First-principles data

V3Cr [P4/mmm, #123]; PET-OMat-S (machine-learned potential); mean atomic volume 12.9 Å^3/atom
wolframite-type MgWO4, point defect Mo_Mg, 1 in 4; PBEsol (remark: doubtful: the moment doesn't fit the electron count, so bands are partly filled on this k-mesh); total spin moment ms of the cell 3.544 μ_B; highest spin magnetic moment among all atomic sites 1.552 μ_B
Cu3AgGa2Al2Te8 [C2, #5]; GW (G0W0 from r²SCAN); calculated energy gap 0.91 eV
Rb3RhH6 [Fm-3m, #225], point defect Sr_Rb (6-fold site), 1 in 12; PBEsol; substitution energy 0.73 eV
Sr8RhAu2(110) surface [C2/m, #12], 7.6 Å film; HSE06; N(E) within ~0.2 eV of EF 0.509 states/eV per atom
Ba2CaAu3Sn4 [P-4m2, #115], point defect O_i⁰, 30-atom cell; r2SCAN; largest displacement of a host atom 1.060 angstrom
Hf2Zr2TiSe10 [Cm, #8]; HSE06+D3; calculated minimum direct band gap 0.899 eV
Nb2MoVS8 [Pmm2, #25], point defect Mo_Nb⁰ (site 1 of 2), 24-atom cell; r²SCAN+D3(BJ); mean radial shift ⟨Δr⟩ of the defect's first neighbours (negative if inward) -0.037 angstrom; largest displacement of a host atom 0.041 angstrom
HfNi2Si3 [C2/m, #12], point defect C_i⁰, 48-atom cell, from the pure elements; PET-OMat-S (machine-learned potential); E_f 2.20 eV
Pt2Ni6Ge3Si5 [Pm, #6], point defect V_Si⁰ (site 4 of 5), 32-atom cell, from the pure elements; PET-OMat-S (machine-learned potential); E_f 1.83 eV
TaS2 [R-3m, #166], point defect F_S (site 1 of 2), 1 in 16; rVV10; N(E) within ~0.4 eV of EF 0.491 states/eV per atom
InGa4Te7 [Pmn21], neutral Te vacancy (site 3 of 4), 24-atom cell; PBEsol (remark: doubtful); total spin moment ms of the cell 0.233 μ_B; highest spin magnetic moment among all atomic sites 0.052 μ_B